| Formula | Symmetry | Theory | Result |
|---|---|---|---|
| ScCuAg2 | P4mm | SevenNet-0 (machine-learned potential) | cell volume per atom 17.5 A^3/atom |
| Cu3GaS4 | I-42m | PBEsol+DMFT | max. long-lived d moment (PM state) 0.034 μB; max. d-shell μ_inst 0.484 μB; mass enhancement m*/m 1.031 |
| Ag2CdGeSeSTe2 | Cm | DFT-r2SCAN | ρ_calc 5.631 g/cc; mean nearest-neighbour distance 2.478 Å; unit-cell edge length a 8.429 Å; cell parameter along the b axis 8.771 Å; cell length c 7.410 Å; lattice angle β of the conventional cell 124.3 ° |
| Ba2AgO4 | I4/mmm | r2SCAN+D4 | cell volume per atom 16.0 A^3/atom |